Calculated properties

compound, system, theory, remark, segregation energy relative to a substitutional site in bulk Ru (negative = favorable segregation) [eV]
Zr at the Σ7 (21-30)[0001] symmetric tilt grain boundary in hcp Ru, "substituting on the most open Ru site, one solute atom per 0.61 nm²", r2SCAN, this method missed its lab check, -2.17